DFT results

| Formula | Method | Remark | Result |
|---|---|---|---|
| glassy Si-B-Zr-O (cation ratio Si:B:Zr = 71:23:6) | r2SCAN meta-GGA | a learned potential made the glass | low-frequency dielectric constant 4.214 |
| glassy Zr-Al-Ta-O (cation ratio Zr:Al:Ta = 47:29:24) | r2SCAN+rVV10 | a learned potential made the glass | 300 K min. thermal conductivity (Cahill-Pohl) 1.1 W/(m·K); Cahill-Pohl minimum thermal conductivity at high temperature 1.2 W/(m·K); longitudinal speed of sound 5.63 km s⁻¹; transverse sound velocity 3.02 km s⁻¹ |
| glassy Bi-doped TiO2 (12 cation % Bi) | r2SCAN+rVV10 | a learned potential made the glass; this method failed its lab check; its conductivities tend to be low | harmonic (Allen-Feldman) thermal conductivity at 100 K 0.475 W/(m·K); harmonic (Allen-Feldman) thermal conductivity at 150 K 0.709 W/(m·K); harmonic (Allen-Feldman) thermal conductivity at 200 K 0.881 W/(m·K); harmonic (Allen-Feldman) thermal conductivity at 250 K 1.00 W/(m·K); harmonic (Allen-Feldman) thermal conductivity at 400 K 1.20 W/(m·K); harmonic (Allen-Feldman) thermal conductivity at 500 K 1.26 W/(m·K) |
| glassy Ta-Mg-Al-O (cation ratio Ta:Mg:Al = 74:19:7) | r2SCAN+rVV10 | a learned potential made the glass; this method failed its lab check; its conductivities tend to be low | harmonic Allen-Feldman heat conductivity at 300 K 0.728 W/(m·K); thermal diffusivity at 300 K 0.312 mm²/s |